The (100) surface of Si3C2Ge [I-4m2] (8.2 Å film) was studied in DFT-PBEsol, where its vacuum work function equals 4.47 eV. Within DFT-PBE, GeSiTi(110) [F222, No. 22] (film thickness 8.5 Å) is found to have a mean density of states in a window of roughly ±0.2 eV centred on EF of 0.548 states/eV per atom.